scalar-relativistic MP2 run on free pair of neutral manganese and lanthanum atoms, lowest-energy state found, with respect to the isolated atoms (remark: not checked against measurements) finished: E_int at R = 0.4 Å = 4097.4 eV, E_int at R = 0.45 Å = 2915.6 eV, E_int at R = 0.5 Å = 2077.8 eV, E_int at R = 0.6 Å = 1117.7 eV, E_int at R = 0.7 Å = 650.3 eV, E_int at R = 0.8 Å = 389.2 eV
scalar-relativistic LDA run on an isolated pair of neutral In and Hg atoms, lowest electronic state found, relative to the separate atoms (remark: not checked against measurements) finished: E_int at R = 2.6 Å = -0.508 eV, E_int at R = 2.8 Å = -0.592 eV
scalar-relativistic MP2 run on free pair of neutral nickel and strontium atoms, lowest-energy state found, with respect to the isolated atoms (remark: not checked against measurements) finished: E_int at R = 0.8 Å = 300.5 eV, E_int at R = 0.9 Å = 173.5 eV, E_int at R = 1 Å = 103.4 eV, E_int at R = 1.1 Å = 62.32 eV, E_int at R = 1.2 Å = 37.11 eV
scalar-relativistic r²SCAN run on an isolated pair of neutral Ni and Te atoms, lowest electronic state found, relative to the separate atoms (remark: not checked against measurements) finished: E_int at R = 1.3 Å = 37.22 eV, E_int at R = 1.4 Å = 22.35 eV, E_int at R = 1.5 Å = 12.81 eV, E_int at R = 1.6 Å = 6.646 eV, E_int at R = 1.8 Å = 0.137 eV, E_int at R = 2 Å = -2.347 eV